DFT results

Formula & Symmetry & Theory & Remark & Result \\
\hline
K$_{2}$NaEuCl$_{6}$ & R-3m & r²SCAN+rVV10 shifted to the HSE06 gap & - & ordinary refractive index at 589 nm 1.65; refractive index n$_{c}$ at 589 nm 1.66 \\
Zr$_{2}$TiNiPd$_{3}$As$_{4}$ & Pm & DFT-r2SCAN & - & 4d orbital population per Zr atom (occupied states) 3.1; occupied Zr 4d band center relative to the Fermi level -2.97 eV; 3d orbital population per Ti atom (occupied states) 2.9; occupied Ti 3d band center relative to the Fermi level -2.19 eV; 3d orbital population per Ni atom (occupied states) 8.9; occupied Ni 3d band center relative to the Fermi level -2.08 eV \\
Ag$_{2}$AuSbSe$_{4}$ & I-4 & r²SCAN+rVV10 & - & 4d orbital population per Ag atom (occupied states) 9.8; occupied Ag 4d band center relative to the Fermi level -3.79 eV; 5d orbital population per Au atom (occupied states) 9.7; occupied Au 5d band center relative to the Fermi level -3.59 eV; 5s orbital population per Sb atom (occupied states) 1.6; occupied Sb 5s band center relative to the Fermi level -10.80 eV \\
CoRuAlSi & Pmmm & DFT-r2SCAN & - & net spin moment 0.00 μB per atom \\
Cr2P4O13 & P21/c & r²SCAN+U & - & stiffness matrix element C$_{44}$ 55.3 GPa; stiffness matrix element C$_{55}$ 50.3 GPa; stiffness matrix element C$_{66}$ 88.8 GPa; stiffness matrix element C$_{15}$ 15.2 GPa; stiffness matrix element C$_{25}$ -1.8 GPa; stiffness matrix element C$_{35}$ 8.1 GPa \\
Cr$_{3}$Pt$_{12}$Al & P4/mmm & DFT-r2SCAN & - & minimum chromium–platinum bond distance d$_{min}$ 2.74 angstrom; minimum platinum–aluminum bond distance d$_{min}$ 2.74 angstrom; shortest Pt–Pt distance 2.74 angstrom \\
Y2Rh2ZnAl & Ibam & DFT-r2SCAN & metallic, and in good metals electrons carry most of the heat & K/μ 3.83; v$_{l}$ 4.46 km s⁻¹; transverse elastic wave velocity v$_{t}$ 1.96 km s⁻¹; v$_{m}$ 2.22 km s⁻¹; Debye temperature T$_{D}$ 246 K; minimum lattice thermal conductivity 0.65 W/(m K) \\
TcAl$_{6}$ & Cmcm & DFT-r2SCAN & - & calculated energy band gap 0.00 eV \\